First-principles data

| Formula | System | Method | Remark | Result |
|---|---|---|---|---|
| gaseous GaH(NH2)2⁺ | doublet, cation of: diamidohydridogallium | ωB97X-D3(BJ) | - | energy of zero-point vibrations 1.552 eV; ω_min (harmonic) 138 cm-1; max. harmonic vib. freq. 3697 cm-1 |
| gaseous PHBr⁻ | singlet, anion of: bromohydridophosphorus | ωB97X-D3(BJ) | - | energy of zero-point vibrations 0.218 eV |
| gaseous Al(SiH3)3⁺ | doublet, cation of: tris(silyl)aluminium | ωB97X-D3(BJ) | - | energy of zero-point vibrations 2.027 eV |
| gaseous IrCl2Br⁻ | doublet, anion of: bromodichloroiridium | ωB97X-D3(BJ) | a ground state's spin is unsure | energy of zero-point vibrations 0.077 eV |
| gaseous RuO(OH)2⁻ | doublet, anion of: dihydroxooxoruthenium | ωB97X-D3(BJ) | - | energy of zero-point vibrations 0.806 eV; ω_min (harmonic) 177 cm-1; max. harmonic vib. freq. 3820 cm-1 |
| gaseous GaF(OH)2⁻ | doublet, anion of: fluorodihydroxogallium | ωB97X-D3(BJ) | - | energy of zero-point vibrations 0.745 eV; ω_min (harmonic) 140 cm-1; max. harmonic vib. freq. 3881 cm-1 |
| gaseous PH(tBu)⁺ | singlet, rearranged, cation of: (tert-butyl)hydridophosphorus | ωB97X-D3(BJ) | - | energy of zero-point vibrations 3.530 eV |
| gaseous W(NtBu)(NMe2)2⁻ | doublet, anion of: (tert-butylimido)bis(dimethylamido)tungsten | ωB97X-D3(BJ) | - | energy of zero-point vibrations 7.838 eV |
| gaseous TeI4 | name: tellurium tetraiodide | ωB97X-D3(BJ) | - | energy of zero-point vibrations 0.070 eV; ω_min (harmonic) 38 cm-1; max. harmonic vib. freq. 238 cm-1 |
| gaseous Se(SH)2 | name: bis(sulfanyl)selenium | ωB97X-D3(BJ) | - | energy of zero-point vibrations 0.549 eV; ω_min (harmonic) 170 cm-1; max. harmonic vib. freq. 2737 cm-1 |
| gaseous ZrClBr⁺ | doublet, cation of: bromochlorozirconium | ωB97X-D3(BJ) | - | energy of zero-point vibrations 0.056 eV |
| gaseous GaH(OtBu)⁺ | singlet, cation of: (tert-butoxo)hydridogallium | ωB97X-D3(BJ) | - | energy of zero-point vibrations 3.612 eV |
| gaseous ReOF5 | name: pentafluorooxorhenium | ωB97X-D3(BJ) | - | energy of zero-point vibrations 0.436 eV; ω_min (harmonic) 124 cm-1; max. harmonic vib. freq. 1119 cm-1 |
| gaseous NbFCl | name: chlorofluoroniobium | ωB97X-D3(BJ) | - | energy of zero-point vibrations 0.070 eV |
| gaseous SnCl4(thf)⁻ | doublet, in loosely held pieces, anion of: tetrachloro(tetrahydrofuran)tin | ωB97X-D3(BJ) | - | energy of zero-point vibrations 3.337 eV |
| gaseous SiPh⁺ | singlet, cation of: phenylsilicon | ωB97X-D3(BJ) | - | energy of zero-point vibrations 2.467 eV |